DFT results

Ta10NbPd in P4/mmm
functional: r2SCAN
ρ(300 K): 25.4 micro-ohm cm

NaCaMgZrCo₃Si₃ in P4/nmm
functional: PBEsol
ρ(300 K): 32.2 micro-ohm cm

ScAu₂ in I4/mmm
functional: r2SCAN
ρ(300 K): 10.0 micro-ohm cm